At the rev-vdW-DF2 level, the reaction CuH* + H* → Cu* + H2* on Al-terminated θ-CuAl2(001) (remark: the saddle is only one stage's, and another may be higher; DFT didn't follow the whole path) shows a Cu–H distance in the transition state, breaking bond of 1.53 Å, a forming H–H bond length in the transition state of 1.29 Å, a ν_imag of the transition state (magnitude, slab frozen) of 1132 1/cm, a net Bader charge of the adsorbate at the transition state of -1.11 e and a ZPE difference between transition state and initial state of -0.05 eV.